- CaY2VO6 [P1]: r2SCAN+U average QTAIM charge of Ca 1.55 e, average QTAIM charge of Y 2.22 e, average QTAIM charge of V 2.22 e, average QTAIM charge of O -1.37 e
- YPdPt4Al2 [#139]: r²SCAN average QTAIM charge of Y 1.80 e, average QTAIM charge of Pd -0.41 e, average QTAIM charge of Pt -1.47 e, average QTAIM charge of Al 2.24 e
- Zr3Cu4Al2 [#12]: r²SCAN average QTAIM charge of Zr 1.45 e, average QTAIM charge of Cu -1.37 e, average QTAIM charge of Al 0.55 e
- Mn4Ni15Sb [P4/mmm]: r²SCAN average QTAIM charge of Mn 0.68 e, average QTAIM charge of Ni -0.20 e, average QTAIM charge of Sb 0.32 e
- Na2Sc2TiS6 [#12]: r²SCAN average QTAIM charge of Na 0.87 e, average QTAIM charge of Sc 1.87 e, average QTAIM charge of Ti 1.92 e, average QTAIM charge of S -1.23 e
- 0D Cs3Sb2I9: r2SCAN+rVV10 average QTAIM charge of Cs 0.85 e, average QTAIM charge of Sb 1.04 e, average QTAIM charge of I -0.51 e
- BaIn5 [#65]: r²SCAN average QTAIM charge of Ba 1.10 e, average QTAIM charge of In -0.22 e
- C14H18Br2N2 [#1]: r2SCAN+rVV10 average QTAIM charge of C 0.12 e, average QTAIM charge of H 0.13 e, average QTAIM charge of N -1.24 e, average QTAIM charge of Br -0.74 e
- rock-salt AgBr [Fm-3m]: r²SCAN average QTAIM charge of Ag 0.54 e, average QTAIM charge of Br -0.54 e
- In2Ta3Se6 [P-6m2]: r2SCAN+rVV10 average QTAIM charge of In 0.47 e, average QTAIM charge of Ta 1.53 e, average QTAIM charge of Se -0.92 e
- Cs8I4Cl3F [#166]: r2SCAN+rVV10 average QTAIM charge of Cs 0.83 e, average QTAIM charge of I -0.80 e, average QTAIM charge of Cl -0.86 e, average QTAIM charge of F -0.90 e
- Co3NiP2 [#26]: r²SCAN average QTAIM charge of Co 0.20 e, average QTAIM charge of Ni 0.29 e, average QTAIM charge of P -0.44 e